With TM, we obtain for CuAg3Cl4 (space group I-42m) (+3.6% biaxial strain parallel to (100), zero out-of-plane strain) a mean in-plane stress, positive in tension of 2.535 GPa.
Calculations on MnFe2Ni (space group I4/mmm) (+2% biaxial strain in the (001) plane, other dimensions held) with HSE12s (remark: doubtful) yield a mean in-plane stress, positive in tension of 3.882 GPa.
With TM, we obtain for Sr2ZnTe2F2 (space group P-4m2) (+1.2% biaxial strain in the (100) plane) a mean in-plane stress, positive in tension of 1.377 GPa.
Calculations on Pb2SeTe (space group P4/nmm) (biaxial ε_∥ = +2.4%, (001) plane) with DFT-r2SCAN yield a mean in-plane stress, positive in tension of 2.612 GPa.
Calculations on Al3Co4Ge (space group P4/mmm) (biaxial ε_∥ = -3%, (001) plane) with HISS (remark: doubtful) yield a mean in-plane stress, positive in tension of -8.238 GPa.
With DFT-PBEsol, we obtain for CdZn2In2O6 (space group R3m) (+3% biaxial strain in the (11-20) plane, other dimensions held) a mean in-plane stress, positive in tension of 7.758 GPa.
With SCAN+rVV10, we obtain for Mo2W2S7Se (space group P3m1) (+1.5% biaxial strain parallel to (0001), zero out-of-plane strain) a mean in-plane stress, positive in tension of 4.231 GPa.
With DFT-r2SCAN, we obtain for AlSr2O3H (space group I4mm) (biaxial ε_∥ = -3%, (110) plane) a mean in-plane stress, positive in tension of -8.673 GPa.
Calculations on NiIrBa2O6 (space group Fm-3m) (biaxial ε_∥ = +1%, (001) plane) with DFT-r2SCAN (remark: doubtful: two programs disagree under PBEsol) yield a mean in-plane stress, positive in tension of 2.139 GPa.
Calculations on cubic indium oxide (+3% biaxial strain parallel to (111), zero out-of-plane strain) with DFT-r2SCAN yield a mean in-plane stress, positive in tension of 9.705 GPa.
Calculations on SnCu3 (space group P63/mmc) (biaxial ε_∥ = -2%, (0001) plane) with DFT (LDA) yield a mean in-plane stress, positive in tension of -3.585 GPa.
With DFT-r2SCAN, we obtain for WZn3N4 (space group I-42m) (-3% biaxial strain parallel to (100), zero out-of-plane strain) a mean in-plane stress, positive in tension of -12.28 GPa.